Computed values

amorphous cobalt-boron alloy (75 at.% Co and 25 at.% B) by r²SCAN (remark: a learned potential made the glass) => mass density ρm 8.223 g/cm³, CN_avg 12.11, mean nearest-neighbour bond distance 2.374 Å, formation energy per atom 0.020 eV atom⁻¹
a-In0.32Sn0.28Zn0.2Zr0.2O1.64 by r2SCAN+rVV10 (remark: a learned potential made the glass) => average Born dynamical charge of indium 3.35 e, average Born dynamical charge of oxygen -2.22 e, average Born dynamical charge of tin 4.04 e, average Born dynamical charge of zinc 2.23 e, average Born dynamical charge of zirconium 4.91 e